DFT results

vdW-DF3-opt1 predicts that In₅Ga₂AsSb₆ (Cm, monoclinic) has a ΔHf of -0.10 eV per atom.
DFT (PBEsol) predicts that Mg3VRh4 (R-3m) has a ΔHf of -0.46 eV per atom.
DFT-LDA predicts that Li₃NbO₄ (lithium orthoniobate) (I4̄3m, cubic) (remark: doubtful: it includes the strain energy of another functional's geometry) has a ΔHf of -2.73 eV per atom.
SevenNet-l3i5 (machine-learned potential) gives the magnesium lanthanum nickel silicide MgLaNi₂Si₂ (P3̄m1, trigonal) a ΔHf of -0.65 eV per atom.